Computed values

With revTPSS, we obtain for monoclinic Sr₆S₅ in C2/m (remark: doubtful: it includes the strain energy of another functional's geometry) a formation energy of -2.0 eV per atom. Calculations on L10 IrTa (+0.5% [100] uniaxial strain) with DFT (LDA) yield a lowest optical phonon at the zone centre (negative if imaginary) of 129.3 cm⁻¹. Calculations on MoPt2-type Pt₂V with DFT (r2SCAN) yield a lowest optical phonon at the zone centre (negative if imaginary) of 108.3 cm⁻¹. Calculations on orthorhombic CuNiPdHf in Pmmm with PET-OMat-S (machine-learned potential) yield a lowest optical phonon at the zone centre (negative if imaginary) of 55.96 cm⁻¹. With PET-OMat-S (machine-learned potential), we obtain for orthorhombic Ga₅InPSb₅ in Pmm2 a bulk modulus of 46 GPa. With hybrid DFT (HSE06), we obtain for trigonal MoRbSeO₆ in P312 (+3% [112̄0] uniaxial strain) a calculated band gap of 0.0 eV. Calculations on rhombohedral Y₂NS in R3m with DFT-PBEsol yield a resistivity times mean free path, ρλ (mean over directions) of 18.36 10⁻¹⁶ Ω m², a resistivity times mean free path, ρλ (in the basal plane) of 13.86 10⁻¹⁶ Ω m², a resistivity times mean free path, ρλ (along c) of 52.28 10⁻¹⁶ Ω m², a Poisson's ratio (Hill average) of 0.233, a longitudinal speed of sound in a polycrystal of 6.624 km/s and a transverse speed of sound in a polycrystal of 3.911 km/s. With PET-MAD-S 1.6+D3(BJ) (machine-learned potential), we obtain for trigonal Zn₂CdMg₃S₆ in P3m1 an elastic constant C44 of 17.69 GPa, a Poisson's ratio (Hill average) of 0.351, a longitudinal speed of sound in a polycrystal of 5.361 km/s, a transverse speed of sound in a polycrystal of 2.566 km/s and an elastic Debye temperature of 307.8 K. With PET-MAD-S 1.6 (machine-learned potential), we obtain for tetragonal ordered Sn₂.₅Ge₀.₅C₂ in I4̄ a bulk modulus of 106 GPa. Calculations on orthorhombic Ga in Cmcm (at p = 6 GPa) with DFT-PBEsol yield a change in volume of -7.684 %. Calculations on BaAs3 in C2/m (+1.6% biaxial strain in the (001) plane) with DFT-PBEsol (remark: without LO-TO splitting) yield a highest zone-center phonon of 238 cm⁻¹. With optB88-vdW, we obtain for cubic Nb₃ZrC₄ in Pm3̄m a formation energy of -0.7 eV per atom.